WC run on β-plumbic oxide (space group No. 136), +3% biaxial strain in the (001) plane finished: energy relative to the unstrained structure = 11.54 meV per atom, average of the two in-plane principal stresses (tension taken as positive) = 4.293 GPa
SevenNet-l3i5 (machine-learned potential) run on InGa6P4Sb3 (space group Cm), +0.5% uniaxial strain along [010] finished: energy relative to the unstrained structure = 0.146 meV per atom, axial stress under uniaxial loading (tensile positive) = 0.375 GPa
DFT-r2SCAN run on Ga4TaNb3O16 (space group No. 5), -3.6% uniaxial strain along [001] finished: energy relative to the unstrained structure = 12.72 meV per atom, axial stress under uniaxial loading (tensile positive) = -10.48 GPa
PET-OMat-S (machine-learned potential) run on MnRu3 (space group No. 59), -2.4% biaxial strain in the (001) plane finished: energy relative to the unstrained structure = 28.21 meV per atom, average of the two in-plane principal stresses (tension taken as positive) = -14.92 GPa
DFT-PBEsol run on Fe14CoCd (space group No. 65), +2.4% biaxial strain in the (001) plane (remark: doubtful) finished: energy relative to the unstrained structure = 11.77 meV per atom
r2SCAN+D3(BJ) run on In2Te3 (space group Cmc21), -0.5% biaxial strain in the (001) plane finished: energy relative to the unstrained structure = 0.337 meV per atom, average of the two in-plane principal stresses (tension taken as positive) = -0.295 GPa
DFT-PBEsol run on SiGeS4 (space group I-4), -1% biaxial strain in the (100) plane finished: energy relative to the unstrained structure = 1.340 meV per atom, average of the two in-plane principal stresses (tension taken as positive) = -0.699 GPa
DFT-PBEsol run on spinel zinc gallium oxide (space group No. 227), +1.6% uniaxial strain along [001], other dimensions held finished: energy relative to the unstrained structure = 1.441 meV per atom, axial stress under uniaxial loading (tensile positive) = 3.990 GPa
MACE-MPA-0+D3(BJ) (machine-learned potential) run on RbSc5Te8 (space group No. 12), +1% uniaxial strain along [100] finished: energy relative to the unstrained structure = 0.439 meV per atom, axial stress under uniaxial loading (tensile positive) = 0.461 GPa
rMS-RPBEl run on HfFeAl5 (space group No. 123), -2.4% biaxial strain in the (110) plane finished: energy relative to the unstrained structure = 14.22 meV per atom, average of the two in-plane principal stresses (tension taken as positive) = -5.895 GPa
PET-MAD-S 1.6 (machine-learned potential) run on W18O49 (space group P2/m), +0.75% biaxial strain in the (001) plane finished: energy relative to the unstrained structure = 1.933 meV per atom, average of the two in-plane principal stresses (tension taken as positive) = 3.108 GPa
DFT-r2SCAN run on Zr8Co2N (space group C2/m), -2.4% uniaxial strain along [010] finished: energy relative to the unstrained structure = 5.484 meV per atom, axial stress under uniaxial loading (tensile positive) = -3.996 GPa
DFT (LDA) run on CdAs2 (space group I4122), +2% biaxial strain in the (110) plane finished: energy relative to the unstrained structure = 6.447 meV per atom, average of the two in-plane principal stresses (tension taken as positive) = 2.122 GPa
DFT-PBEsol run on cubic titanium disulphide, +2% biaxial strain in the (110) plane finished: energy relative to the unstrained structure = 4.564 meV per atom, average of the two in-plane principal stresses (tension taken as positive) = 2.144 GPa
DFT-PBEsol run on YTeF (space group No. 194), +3.6% uniaxial strain along [11-20] finished: energy relative to the unstrained structure = 6.834 meV per atom, axial stress under uniaxial loading (tensile positive) = 2.541 GPa
MACE-MPA-0 (machine-learned potential) run on Ca4RuO6 (space group R-3c), -0.8% uniaxial strain along [0001] finished: energy relative to the unstrained structure = 0.517 meV per atom, axial stress under uniaxial loading (tensile positive) = -1.578 GPa
PET-OMat-S (machine-learned potential) run on CaMgGe (space group No. 189), +0.8% uniaxial strain along [0001] finished: energy relative to the unstrained structure = 0.365 meV per atom, axial stress under uniaxial loading (tensile positive) = 0.619 GPa
MACE-MPA-0+D3(BJ) (machine-learned potential) run on selenious anhydride (SeO2) (space group No. 26), +0.75% biaxial strain in the (100) plane finished: energy relative to the unstrained structure = 0.239 meV per atom, average of the two in-plane principal stresses (tension taken as positive) = 0.331 GPa
PET-OMat-S (machine-learned potential) run on Pb2Ti4O9F2 (space group No. 12), +2% biaxial strain in the (010) plane finished: energy relative to the unstrained structure = 4.707 meV per atom, average of the two in-plane principal stresses (tension taken as positive) = 2.828 GPa
PET-OMat-S (machine-learned potential) run on keatite (silicon(IV) oxide), +2.4% shear strain between [001] and [110] finished: energy relative to the unstrained structure = 0.734 meV per atom, σ_shear = 0.724 GPa
CHGNet 0.3.0 (machine-learned potential) run on Sr4Ag3Sn (space group Pmm2), +3% biaxial strain in the (001) plane finished: energy relative to the unstrained structure = 5.828 meV per atom, average of the two in-plane principal stresses (tension taken as positive) = 0.990 GPa
SevenNet-l3i5 (machine-learned potential) run on Al4SiC4 (space group P63mc), +2% uniaxial strain along [0001] finished: energy relative to the unstrained structure = 4.440 meV per atom, axial stress under uniaxial loading (tensile positive) = 6.227 GPa
PET-MAD-S 1.6 (machine-learned potential) run on MoReS4, sheet, +3% biaxial strain in its plane finished: energy relative to the unstrained structure = 24.06 meV per atom, mean normal membrane stress (tension positive) = 4.387 N/m
MS-B86bl run on PbSnTeSe (space group Pmm2), -0.5% uniaxial strain along [100] finished: energy relative to the unstrained structure = 0.152 meV per atom, axial stress under uniaxial loading (tensile positive) = -0.258 GPa